Calculated properties

amorphous InGaZnO4, O atom (neighbours Ga at 1.81 Å (which has 3 O), Zn at 1.99 Å (4 O), In at 2.16 Å (6 O); 1.86 Å from the defect) at an O vacancy (charge +1; the missing O was bonded to 2 Ga and 1 Zn; nearest metals Ga at 1.7 Å, Ga at 1.8 Å, Zn at 2.0 Å, In at 3.7 Å and Zn at 3.8 Å)
functional: HSE06 on r2SCAN geometries
remark: a learned potential made the glass; this form is never the stable one in HSE06
local s spin magnetization inside the PAW sphere: 0.012 electrons
l = 1 projected spin population in the atom's PAW augmentation sphere: 0.079 electrons